At the PBE0-D3(BJ) on r²SCAN+rVV10 geometries level, the reaction Si-H + NH3 → Si-NH2 + H2 of one molecule with one Si-H bond in amorphous SiC:H with a hydrogen content of 42 at.% (simulation cell Si₄₀C₄₄H₆₀) (for a single site chosen for its low-energy transition state, bond length 1.5 Å, the Si under attack bound to 1 H and 3 C and the departing H to 1 Si) (remark: not checked against measurements; the glass is a bond-switching model) shows an energy of the molecule beside the bond before it reacts (relative to the free gas and the empty glass) of -0.27 eV. According to PBE0-D3(BJ) on r²SCAN+rVV10 geometries, the reaction Si-CH3 + CH3OH → Si-OCH3 + CH4 of one molecule with one Si-CH3 bond in carbon-doped oxide (SiCOH) with two CH3 for every three Si (amorphous Si₂₇C₁₈O₄₅H₅₄ model) (at one 1.84 Å bond picked for a low transition state and for a low product, with the attacked Si bonded to 3 O and 1 C, and the leaving C to 3 H and 1 Si at angles of 109°, 112° and 112° to the bond) (remark: not checked against measurements; the glass is a bond-switching model) has an energy of the molecule beside the bond before it reacts (relative to the free gas and the empty glass) of -0.58 eV. According to PBE0-D3(BJ) on r²SCAN+rVV10 geometries, the reaction Si-OH + NH3 → Si-NH2 + H2O of one molecule with one Si-OH bond in amorphous SiO2 with one OH group to six Si (modelled as Si36O75H6) (at one 1.61 Å bond picked as typical, with the attacked Si bonded to 4 O, and the leaving O to 1 H and 1 Si at an angle of 123° to the bond) (remark: not checked against measurements; the glass is a bond-switching model) has an energy of the molecule beside the bond before it reacts (relative to the free gas and the empty glass) of -0.51 eV. According to r²SCAN on r²SCAN+rVV10 geometries, the reaction Si-C + NH3 → Si-NH2 + H-C of one molecule with one Si-C bond in amorphous hydrogenated silicon carbonitride (a-SiCN:H) containing 39 at.% hydrogen (Si₃₆N₂₂C₂₈H₅₄ model) (at one 1.96 Å Si–C linkage selected for a low-energy saddle point, target Si bonded to 1 N and 3 C, leaving C to 1 H and 3 Si, with Si–C–X angles of 102°, 111° and 121°) (remark: not checked against measurements; the glass is a bond-switching model) has an energy of the molecule beside the bond before it reacts (relative to the free gas and the empty glass) of -0.14 eV. According to rev-vdW-DF2 on r²SCAN+rVV10 geometries, the reaction Al-O + H2S → Al-SH + H-O of one molecule with one Al-O bond in amorphous phase of Al₂O₃ (one 1.88 Å bond screened for low saddle-point and product energies, nearest neighbours 5 O for the attacked Al and 3 Al for the leaving O, whose remaining bonds lie 94° and 131° from this one) (remark: not checked against measurements; a learned potential made the glass; other bonds change too; the search is unsure in glasses with a metal) has an energy of the molecule beside the bond before it reacts (relative to the free gas and the empty glass) of 0.62 eV. According to r²SCAN+rVV10, the reaction Si-O + H2O → Si-OH + H-O of one molecule with one Si-O bond in amorphous Zn2SiO4 (at one 1.65 Å bond picked as typical, with the attacked Si bonded to 4 O, and the leaving O to 1 Si and 2 Zn at angles of 117° and 134° to the bond) (remark: not checked against measurements; a learned potential made the glass; other bonds change too; the search is unsure in glasses with a metal) has an energy of the molecule beside the bond before it reacts (relative to the free gas and the empty glass) of -0.67 eV. According to r²SCAN+rVV10, the reaction Si-Si + H2O → Si-OH + H-Si of one molecule with one Si-Si bond in Si-rich hydrogenated amorphous silicon nitride (a-SiN:H, 13 at.% H, Si₅₂N₅₆H₁₆ supercell) (at one 2.37 Å bond picked for a low product, with the attacked Si bonded to 3 N and 1 Si, and the leaving Si to 3 N and 1 Si at angles of 98°, 98° and 117° to the bond) (remark: not checked against measurements; the glass is a bond-switching model) has an energy of the molecule beside the bond before it reacts (relative to the free gas and the empty glass) of 0.43 eV. According to PBE0-D3(BJ) on r²SCAN+rVV10 geometries, the reaction Si-O + H2 → Si-H + H-O of one molecule with one Si-O bond in H-free amorphous silicon oxycarbide with 9 at.% C (Si₄₂C₁₀O₆₄ model) (scissile bond 1.68 Å, one site picked for low product energy, Si reaction center bound to 3 O and 1 C, departing O bound to 2 Si at 125° from the scissile bond) (remark: not checked against measurements; the glass is a bond-switching model) has an energy of the molecule beside the bond before it reacts (relative to the free gas and the empty glass) of -0.15 eV. According to r²SCAN on r²SCAN+rVV10 geometries, the reaction Si-O + HF → Si-F + H-O of one molecule with one Si-O bond in amorphous SiOCN containing 11 atomic percent hydrogen (modeled as Si₄₀O₄₀N₁₈C₁₀H₁₄) (scissile bond 1.64 Å, one site picked for low product energy, Si reaction center bound to 3 O and 1 C, departing O bound to 2 Si at 144° from the scissile bond) (remark: not checked against measurements; the glass is a bond-switching model) has an energy of the molecule beside the bond before it reacts (relative to the free gas and the empty glass) of 0.52 eV. At the PBE0-D3(BJ) on r²SCAN+rVV10 geometries level, the reaction Si-N + HF → Si-F + H-N of one molecule with one Si-N bond in amorphous hydrogenated silicon nitride (SiN:H) with 20 atomic percent hydrogen (simulation cell Si₄₄N₆₂H₂₆) (site: one bond selected for low TS energy, length: 1.78 Å, attacked Si neighbours: 4 N, leaving N neighbours: 1 H + 2 Si, angles to the bond at N: 112°, 133°) (remark: not checked against measurements; the glass is a bond-switching model) shows an energy of the molecule beside the bond before it reacts (relative to the free gas and the empty glass) of -0.53 eV. According to r²SCAN on r²SCAN+rVV10 geometries, the reaction Si-O + H2O → Si-OH + H-O of one molecule with one Si-O bond in amorphous phase of Al₂SiO₅ (one typical bond, r(Si–O) = 1.66 Å, CN(attacked Si) = 4 O, CN(leaving O) = 1 Si + 2 Al, θ at O = 106°, 116° relative to the bond) (remark: not checked against measurements; a learned potential made the glass; other bonds change too; the search is unsure in glasses with a metal) has an energy of the molecule beside the bond before it reacts (relative to the free gas and the empty glass) of -0.71 eV. At the rev-vdW-DF2 on r²SCAN+rVV10 geometries level, the reaction Ti-O + NH3 → Ti-NH2 + H-O of one molecule with one Ti-O bond in amorphous TiO2 (at one 1.82 Å bond picked as typical, with the attacked Ti bonded to 5 O, and the leaving O to 2 Ti at an angle of 146° to the bond) (remark: not checked against measurements; a learned potential made the glass; other bonds change too; the search is unsure in glasses with a metal) shows an energy of the molecule beside the bond before it reacts (relative to the free gas and the empty glass) of 1.13 eV. According to PBE0-D3(BJ) on r²SCAN+rVV10 geometries, the reaction Ti-O + H2O → Ti-OH + H-O of one molecule with one Ti-O bond in amorphous phase of TiSi₂O₆ (for cleavage of one typical Ti–O bond of length 1.79 Å, Ti center bound to 4 O, departing O bound to 1 Si and 1 Ti, Ti–O–Si angle 165°) (remark: not checked against measurements; a learned potential made the glass; other bonds change too; the search is unsure in glasses with a metal; counted from a lower form of the glass) has an energy of the molecule beside the bond before it reacts (relative to the free gas and the empty glass) of -0.78 eV. At the PBE0-D3(BJ) on r²SCAN+rVV10 geometries level, the reaction Si-O + HBr → Si-Br + H-O of one molecule with one Si-O bond in phosphosilicate glass with one P to eight Si (modelled as Si32P4O74) (at one 1.63 Å bond picked for a low transition state, with the attacked Si bonded to 4 O, and the leaving O to 2 Si at an angle of 126° to the bond) (remark: not checked against measurements; the glass is a bond-switching model) shows an energy of the molecule beside the bond before it reacts (relative to the free gas and the empty glass) of -0.38 eV. According to PBE0-D3(BJ) on r²SCAN+rVV10 geometries, the reaction Si-N + NH3 → Si-NH2 + H-N of one molecule with one Si-N bond in amorphous SiBCN containing 8 atomic percent hydrogen (modeled as Si₂₈B₂₄N₅₄C₈H₁₀) (cleavage of one 1.71 Å bond selected for a low-lying TS, attacked Si coordinated to 2 N and 1 C, departing N to 3 Si at 112° and 114° relative to the cleaved bond) (remark: not checked against measurements; the glass is a bond-switching model; this glass's gap and easiest reactions may be those of defects) has an energy of the molecule beside the bond before it reacts (relative to the free gas and the empty glass) of -1.94 eV. At the r²SCAN+rVV10 level, the reaction Hf-N + H2O → Hf-OH + H-N of one molecule with one Hf-N bond in amorphous Hf2Si2O5N2 (at one 2.17 Å bond picked as typical, with the attacked Hf bonded to 3 N and 5 O, and the leaving N to 1 Si and 3 Hf at angles of 90°, 109° and 125° to the bond) (remark: not checked against measurements; a learned potential made the glass; other bonds change too; the search is unsure in glasses with a metal) shows an energy of the molecule beside the bond before it reacts (relative to the free gas and the empty glass) of -0.29 eV. At the PBE0-D3(BJ) on r²SCAN+rVV10 geometries level, the reaction Si-O + NH3 → Si-NH2 + H-O of one molecule with one Si-O bond in organosilicate glass (SiCOH) with one methyl group to each Si (modelled as Si22C22O33H66) (at one 1.63 Å bond picked for a low transition state, with the attacked Si bonded to 3 O and 1 C, and the leaving O to 2 Si at an angle of 140° to the bond) (remark: not checked against measurements; the glass is a bond-switching model; other bonds change too) shows an energy of the molecule beside the bond before it reacts (relative to the free gas and the empty glass) of 0.14 eV. At the rev-vdW-DF2 on r²SCAN+rVV10 geometries level, the reaction Si-N + H2 → Si-H + H-N of one molecule with one Si-N bond in amorphous phase of Si₂N₂O (single reaction site picked for a low TS: breaking bond 1.77 Å, first shell of attacked Si 4 N, first shell of leaving N 3 Si, angles to the bond at leaving atom 120° and 132°) (remark: not checked against measurements; a learned potential made the glass) shows an energy of the molecule beside the bond before it reacts (relative to the free gas and the empty glass) of 0.58 eV. At the r²SCAN on r²SCAN+rVV10 geometries level, the reaction Si-Si + NH3 → Si-NH2 + H-Si of one molecule with one Si-Si bond in a-Si:H supercell of composition H₁₂Si₁₀₈ (hydrogen atomic fraction 10%) (scission of a representative 2.37 Å Si–Si bond, attacked end attached to 4 Si, leaving end to 4 Si at 90°, 96° and 116° relative to the scissile bond) (remark: not checked against measurements; a learned potential made the glass; other bonds change too; some cells of the glass have a lower form) shows an energy of the molecule beside the bond before it reacts (relative to the free gas and the empty glass) of 2.21 eV. At the rev-vdW-DF2 on r²SCAN+rVV10 geometries level, the reaction Ge-O + H2 → Ge-H + H-O of one molecule with one Ge-O bond in amorphous phase of GeO₂ (one site chosen for a low-lying TS, d(Ge–O) = 1.77 Å, ∠Ge–O–Ge = 116°, 4 O on the attacked Ge, 2 Ge on the leaving O) (remark: not checked against measurements; a learned potential made the glass) shows an energy of the molecule beside the bond before it reacts (relative to the free gas and the empty glass) of -0.10 eV. At the rev-vdW-DF2 on r²SCAN+rVV10 geometries level, the reaction Mg-O + H2O → Mg-OH + H-O of one molecule with one Mg-O bond in amorphous MgSiO3 (at one 1.99 Å bond picked as typical, with the attacked Mg bonded to 5 O, and the leaving O to 1 Si and 2 Mg at angles of 121° and 145° to the bond) (remark: not checked against measurements; a learned potential made the glass; other bonds change too; the search is unsure in glasses with a metal) shows an energy of the molecule beside the bond before it reacts (relative to the free gas and the empty glass) of -0.24 eV. According to r²SCAN+rVV10, the reaction Si-Si + HF → Si-F + H-Si of one molecule with one Si-Si bond in a-SiOₓ (x = 1.75, Si₄₀O₇₀ model) (for one 2.32 Å bond taken as typical, between an attacked Si with 3 O and 1 Si nearest neighbours and a leaving Si with 2 O and 2 Si at 106°, 106° and 117° to the bond) (remark: not checked against measurements; the glass is a bond-switching model) has an energy of the molecule beside the bond before it reacts (relative to the free gas and the empty glass) of -0.09 eV. According to PBE0-D3(BJ) on r²SCAN+rVV10 geometries, the reaction Si-O + HF → Si-F + H-O of one molecule with one Si-O bond in amorphous Si4O5N2 (at one 1.62 Å bond picked as typical, with the attacked Si bonded to 4 O, and the leaving O to 2 Si at an angle of 131° to the bond) (remark: not checked against measurements; a learned potential made the glass) has an energy of the molecule beside the bond before it reacts (relative to the free gas and the empty glass) of -0.42 eV. At the r²SCAN on r²SCAN+rVV10 geometries level, the reaction Si-H + NH3 → Si-NH2 + H2 of one molecule with one Si-H bond in hydrogenated amorphous silicon carbonitride (SiCN:H) with 21% H (modelled as Si46N32C26H28) (at one 1.47 Å bond picked as typical, with the attacked Si bonded to 1 H, 2 N and 1 C, and the leaving H to 1 Si) (remark: not checked against measurements; the glass is a bond-switching model; this glass's gap and easiest reactions may be those of defects) shows an energy of the molecule beside the bond before it reacts (relative to the free gas and the empty glass) of 0.62 eV. According to r²SCAN on r²SCAN+rVV10 geometries, the reaction Si-O + NH3 → Si-NH2 + H-O of one molecule with one Si-O bond in amorphous phase of SiO₂ (one site chosen for a low-lying TS, d(Si–O) = 1.63 Å, ∠Si–O–Si = 143°, 4 O on the attacked Si, 2 Si on the leaving O) (remark: not checked against measurements; a learned potential made the glass; other bonds change too) has an energy of the molecule beside the bond before it reacts (relative to the free gas and the empty glass) of -0.39 eV. At the r²SCAN on r²SCAN+rVV10 geometries level, the reaction Zr-O + H2 → Zr-H + H-O of one molecule with one Zr-O bond in amorphous phase of ZrO₂ (for one representative 2.13 Å Zr–O bond, attacked Zr coordinated by 6 O, leaving O by 3 Zr, at 110° and 143° to the breaking bond) (remark: not checked against measurements; a learned potential made the glass; other bonds change too; the search is unsure in glasses with a metal) shows an energy of the molecule beside the bond before it reacts (relative to the free gas and the empty glass) of 1.61 eV. At the rev-vdW-DF2 on r²SCAN+rVV10 geometries level, the reaction Hf-O + H2 → Hf-H + H-O of one molecule with one Hf-O bond in amorphous phase of HfO₂ (one typical reaction site, bond length 2 Å, first shell of the attacked Hf: 5 O, of the leaving O: 4 Hf at 102°, 108° and 123° to the bond) (remark: not checked against measurements; a learned potential made the glass; other bonds change too; the search is unsure in glasses with a metal) shows an energy of the molecule beside the bond before it reacts (relative to the free gas and the empty glass) of 1.31 eV. According to r²SCAN on r²SCAN+rVV10 geometries, the reaction Si-O + HF → Si-F + H-O of one molecule with one Si-O bond in amorphous SiOₓ with x = 1.5 (modelled as Si44O66) (at one 1.66 Å bond picked for a low transition state, with the attacked Si bonded to 3 O and 1 Si, and the leaving O to 2 Si at an angle of 121° to the bond) (remark: not checked against measurements; the glass is a bond-switching model) has an energy of the molecule beside the bond before it reacts (relative to the free gas and the empty glass) of -0.40 eV. According to r²SCAN+rVV10, the reaction As-As + H2O → As-OH + H-As of one molecule with one As-As bond in amorphous phase of As₂Se₃ (at one 2.48 Å bond picked as typical, with the attacked As bonded to 2 Se and 1 As, and the leaving As to 2 Se and 1 As at angles of 87° and 88° to the bond) (remark: not checked against measurements; a learned potential made the glass) has an energy of the molecule beside the bond before it reacts (relative to the free gas and the empty glass) of -0.47 eV. At the PBE0-D3(BJ) on r²SCAN+rVV10 geometries level, the reaction Si-O + H2O → Si-OH + H-O of one molecule with one Si-O bond in amorphous phase of Na₂Si₂O₅ (for one 1.57 Å Si–O bond chosen for a low-energy transition state, attacked Si bonded to 4 O, leaving O bonded to 1 Si and 3 Na at 92°, 100° and 147° to that bond) (remark: not checked against measurements; a learned potential made the glass; other bonds change too; the search is unsure in glasses with a metal) shows an energy of the molecule beside the bond before it reacts (relative to the free gas and the empty glass) of -0.64 eV. At the rev-vdW-DF2 on r²SCAN+rVV10 geometries level, the reaction Si-CH3 + H2O → Si-OH + CH4 of one molecule with one Si-CH3 bond in organosilicate glass (SiCOH) with CH3/Si = 1/3 (Si₃₀C₁₀O₅₅H₃₀ model) (at one 1.83 Å bond picked as typical, with the attacked Si bonded to O at 1.61, O at 1.63, O at 1.65 and C at 1.83 Å, and the leaving C to 3 H and 1 Si at angles of 110°, 111° and 112° to the bond) (remark: not checked against measurements; the glass is a bond-switching model) shows an energy of the molecule beside the bond before it reacts (relative to the free gas and the empty glass) of -0.42 eV. According to r²SCAN+rVV10, the reaction P-O + H2O → P-OH + H-O of one molecule with one P-O bond in borophosphosilicate glass with three B and two P to 14 Si (modelled as Si28B6P4O75) (at one 1.58 Å bond picked for a low transition state, with the attacked P bonded to 4 O, and the leaving O to 1 P and 1 Si at an angle of 131° to the bond) (remark: not checked against measurements; the glass is a bond-switching model; other bonds change too) has an energy of the molecule beside the bond before it reacts (relative to the free gas and the empty glass) of -0.59 eV.